Computed values

crystal; case; method; remark; smallest-magnitude principal value of the ¹²⁵Te hyperfine tensor [MHz]; intermediate-magnitude principal value of the ¹²⁵Te hyperfine tensor [MHz]; principal hyperfine constant A of ¹²⁵Te with the greatest absolute value [MHz]
Si (silicon); substitutional Se atom next to a substitutional Te atom, charge +1, spin 1/2, about C3v symmetry, nucleus: Te with 3 Si at 2.57 Å, part of the defect, 4.08 Å from the atom with the most spin; hybrid DFT (HSE06); "probably depends on the cell's size; sensitive to the k-mesh; the isotropic part lacks core polarization; in a test radical the isotropic part was over 25% off the all-electron value"; -462; -462; -479